Cu2HgI5 (P1)
functional: r2SCAN+U+rVV10
computed band-gap energy: 0.00 eV

BaAu2O2 (I4_1/amd)
functional: DFT-HSE06
computed band-gap energy: 2.62 eV

Hg4CdF10 (I4/m)
functional: DFT-r2SCAN
computed band-gap energy: 1.81 eV

Rb2Cu(CO3)2 (C2/m)
functional: r2SCAN+U
computed band-gap energy: 1.98 eV